r2SCAN gives ThNiPH (P4/nmm) an unscreened plasma frequency of 1.14 eV, a √⟨v_F²⟩ of 2.76 ×10⁵ m/s, a λ × ρ_0 of 121 ×10⁻¹⁶ Ω m², a min. plasma freq. of 1.09 eV, a maximum plasma energy ħω_p of 1.16 eV and a ρ_0λ along the best axis of 112 ×10⁻¹⁶ Ω m².
r2SCAN+U gives U₂I₆Br (P1) a net spin moment with SOC of 4.80 μB per formula unit.
r2SCAN gives the yttrium bismuth ruthenium oxide YBi₂RuO₈ (Cmmm) a Ru 4d orbital occupancy per atom of 5.6, a DOS-weighted average of E − E_F over occupied Ru 4d states of -4.44 eV, an O 2p orbital occupancy per atom of 4.9 and a DOS-weighted average of E − E_F over occupied O 2p states of -3.61 eV.
r2SCAN predicts that SrMgIr (Pnma) has an atomic volume of 22.9 Å³/atom.
r2SCAN gives W3Mo13 (Amm2) an average net Bader charge per W atom of -0.17 e and an average net Bader charge per Mo atom of 0.04 e.
r2SCAN+U gives the bismuth copper chromium oxide BiCu₃Cr₄O₁₂ (Im3̄) a bulk modulus K of 225 GPa.
r2SCAN+U gives the barium nickel tantalum oxide Ba₃NiTa₂O₉ (P3̄m1) a closest Ta–O contact distance of 1.93 angstrom, a closest Ni–O contact distance of 2.11 angstrom and a closest Ba–O contact distance of 2.87 angstrom.
r2SCAN predicts that the scandium magnesium zirconium carbide Sc₂MgZrC (P4/mmm) has a heat of formation of -0.40 eV per atom.
r2SCAN predicts that Sr₆CdSn(BO₃)₆ (R3̄) has a calculated direct band gap with SOC of 4.56 eV.
r2SCAN+rVV10 shifted to the HSE06 gap gives Rb₆OBr₄ (R3̄c) a n(0) of 1.63, a high-frequency dielectric constant ε_∞ of 2.67, an index of refraction at 589 nm of 1.66, a Δn (long-wavelength limit) of 0.001, a birefringence at 589 nm of 0.001 and a V_d of 24.
r2SCAN predicts that the Y-Pd-Zn compound Y₆PdZn₅ (Immm) has an average net Bader charge per Y atom of 1.51 e, an average net Bader charge per Pd atom of -1.99 e and an average net Bader charge per Zn atom of -1.42 e.
r2SCAN+U gives the indium titanium fluoride InTiF₅ (Immm) a closest Ti–F contact distance of 1.84 angstrom and a closest In–F contact distance of 2.64 angstrom.